Q: What does r2SCAN+rVV10 give for P₂SSe₂ (C2/m, monoclinic) (at 0.5 GPa)?
A: The cell volume per atom is 22 Å3/atom.